Compound	Space group	Functional	Calculated VBM–CBM gap [eV]
MoO6W	No. 6	rVV10	1.46